Calculated properties

Crystal	Space group	Method	Result
Zn$_{2}$Pd$_{4}$ZrMg	No. 123	r2SCAN meta-GGA	absorption cross section per unit volume of a small sphere in water from 400 to 700 nm 17 μm²/μm³; absorption cross section per unit volume of a small sphere in water from 700 to 1350 nm 7.1 μm²/μm³
Cs2Pa2S5	Cmce	r2SCAN+rVV10	site-resolved magnetic moment (Pa) 0.80 μB